Formula, Case, Functional, Result
fcc Cu Σ5(310)[001] symmetric tilt grain boundary with substitutional Cl, "40-site bicrystal, 3.6 Å wide at its narrowest, GBs every 12 Å, one Cl atom per 0.20 nm² of GB, strained along the GB normal at 0 K with lateral lattice constants fixed, ε = 0 at the pristine bicrystal length, positive = tensile", GGA-PBEsol, axial stress at an applied strain of 0% -5.3 GPa; axial stress at an applied strain of 3% 0.4 GPa; axial stress at an applied strain of 6% 4.9 GPa; axial stress at an applied strain of 9% 8.6 GPa; axial stress at an applied strain of 12% 11.2 GPa; axial stress at an applied strain of 12.75% 11.6 GPa
a perfect crystal of bcc Mo, "pulled normal to (110) at 0 K with the lateral lattice held and no shear, in its smallest cell, which allows no slip, tension positive", r²SCAN, axial stress at an applied strain of 30% 46.0 GPa; axial stress at an applied strain of 33% 45.4 GPa; axial stress at an applied strain of 36% 44.3 GPa
the Σ19 (331)[1-10] symmetric tilt grain boundary in fcc Ir, "pulled along its normal at 0 K with the lateral lattice held, 28-site bicrystal 2.7 Å across at its narrowest with boundaries 13 Å apart, 450 eV cutoff, strain counted from the clean bicrystal's length, tension positive", RPBE, axial stress at an applied strain of 0% 0.3 GPa; axial stress at an applied strain of 3% 13.4 GPa; axial stress at an applied strain of 6% 23.1 GPa; axial stress at an applied strain of 9% 28.5 GPa; axial stress at an applied strain of 12% 29.9 GPa; axial stress at an applied strain of 12.75% 30.3 GPa
Zr substituting for Ni at the Σ5 (210)[001] symmetric tilt grain boundary in CsCl-type NiAl, "88-site bicrystal, 5.7 Å wide at its narrowest, GBs every 14 Å, one Zr atom per 0.37 nm² of GB, strained along the GB normal at 0 K with lateral lattice constants fixed, ε = 0 at the pristine bicrystal length, positive = tensile", RPBE, axial stress at an applied strain of 0% -6.1 GPa; axial stress at an applied strain of 3% -0.3 GPa; axial stress at an applied strain of 6% 4.1 GPa; axial stress at an applied strain of 9% 8.1 GPa